Ta₂AlC (tantalum aluminum carbide) (P6₃/mmc), palladium substitutional on aluminum; DFT (r2SCAN); magnetic moment of Pd 0 μB; relaxation volume 2.1 Å³; shortest Pd-Ta distance 2.86 Å; shortest Pd-Al distance 2.89 Å
Zr (P6₃/mmc), vacancy-assisted palladium migration, substitutional on the Zr site, paired with V_Zr; DFT (r2SCAN); magnetic moment of Pd (at the transition state) 0 μB; relaxation volume (at the transition state) -17.6 Å³; shortest Pd-Zr distance (at the transition state) 2.63 Å